Simulation summary

## S-decorated O vacancy near the interface of amorphous Al2O3 on amorphous In3GaZn2O8, 0.4 Å from interface 1 on the amorphous Al2O3 side
HSE06 results
remark: one site in one model; the passivant doesn't stay bonded at the defect; its depth differs with its charge
total spin magnetisation in charge state +5: 1 μB
length of the shortest bond formed by the S atom, with O, charge state +5: 1.521 angstrom
Q(S) from IAO analysis, charge state +5: 1.28 e
largest Hirshfeld atomic magnetic moment, on S, in charge state +5: 0.56 μB

## H added to a regular As-As bond near the interface of Al2O3 on the As-terminated (001) face of GaAs, 1.0 Å deep in GaAs, interface 1, top As-terminated GaAs(001)/Al2O3 interface
HSE06 results
remark: one site in one model
total spin magnetisation in charge state 0: 1 μB
length of the shortest bond formed by the H atom, with As, charge state 0: 1.556 angstrom
Q(H) from IAO analysis, charge state 0: -0.02 e
largest Hirshfeld atomic magnetic moment, on As, in charge state 0: 0.56 μB

## O interstitial close to the Si(001)/Si4O5N2 interface, host a-Si4O5N2, depth from interface 1: 0.1 Å, bonded neighbors: 2 Si at q = 0, 2 Si at q = -2
HSE06 results
remark: one site in one model
total spin magnetisation in charge state 0: 0.00 μB
length of the shortest bond formed by the O atom, with Si, charge state 0: 1.617 angstrom
Q(O) from IAO analysis, charge state 0: -0.91 e

## silicon vacancy (V_Si) in the vicinity of the Si(111)-SiO2 interface, 0.7 Å into Si from interface 2, site bonded to 1 O and 3 Si
HSE06 results
remark: one site in one model
total spin magnetisation in charge state +1: 1 μB
shortest O–Si separation across the vacancy, charge state +1: 1.71 angstrom
largest Hirshfeld atomic magnetic moment, on Si, in charge state +1: 0.37 μB

## one F atom on a free-standing trigonal-prismatic (1H) WS2 monolayer with one missing S in each face at the closest possible spacing, at its landing site
HSE06-D3(BJ) on r²SCAN+rVV10 geometries results
net spin moment: 1 μB
calculated HOMO–LUMO gap at the Γ point in a periodic sheet of 79 atoms: 1.02 eV

## H-decorated O vacancy near the interface of amorphous ZrO2 on amorphous SiO2, 0.3 Å from interface 1 on the amorphous ZrO2 side
HSE06 results
remark: one site in one model
total spin magnetisation in charge state 0: 1 μB
length of the shortest bond formed by the H atom, with Si, charge state 0: 1.492 angstrom
Q(H) from IAO analysis, charge state 0: -0.21 e
largest Hirshfeld atomic magnetic moment, on Zr, in charge state 0: 0.53 μB

## N dangling bond (backed by three Si) with added F near the interface of Si3N4 on Si(111), 5.1 Å from interface 1 on the amorphous Si3N4 side
HSE06 results
remark: one site in one model
total spin magnetisation in charge state 0: 0.00 μB
length of the shortest bond formed by the F atom, with N, charge state 0: 1.402 angstrom
Q(F) from IAO analysis, charge state 0: -0.21 e

## H-decorated O vacancy near the interface of amorphous SiO2 on amorphous InGaZnO4, 0.1 Å from interface 2 on the amorphous SiO2 side
HSE06 results
remark: one site in one model
total spin magnetisation in charge state -1: 0.00 μB
length of the shortest bond formed by the H atom, with Si, charge state -1: 1.490 angstrom
Q(H) from IAO analysis, charge state -1: -0.23 e

## one O2 molecule on free-standing monolayer h-BN with a triangular 16-atom hole (ten B and six N) whose 12 rim atoms are replaced by O, at the physisorption energy minimum on the upper face of the relaxed, face-asymmetric defect
rev-vdW-DF2 on r²SCAN+rVV10 geometries results
net spin moment: 2 μB

## one F atom on free-standing monolayer h-BN with a Stone-Wales defect, the relaxed defect's two sides differ, and one is called the upper, at the transition state for passing through
RPBE-D3(0) on r²SCAN+rVV10 geometries results
remark: bonds of the sheet break open; the atom heals the defect
net spin moment: 1 μB

## Mg on Ga's site with added H near the interface of Al2O3 on GaN(0001), 0.6 Å deep in GaN, interface 1, Ga-face (0001) GaN/Al2O3
HSE06 results
remark: one site in one model
total spin magnetisation in charge state 0: 0.00 μB

## interstitial In near the interface of amorphous Al2O3 on amorphous InGa3Zn2O8, 1.7 Å into the amorphous InGa3Zn2O8 from interface 1, bonded to 5 O at charge +3, bonded to 3 O + 1 Zn at charge +1
HSE06 results
remark: one site in one model
total spin magnetisation in charge state +1: 0.00 μB
length of the shortest bond formed by the In atom, with O, charge state +1: 2.136 angstrom
Q(In) from IAO analysis, charge state +1: 0.45 e